formula & system & method & electron affinity (EA) [eV] \\
\hline
wurtzite AlP & (10-10) facet, 10.0 Å thick & PBE & 3.9 \\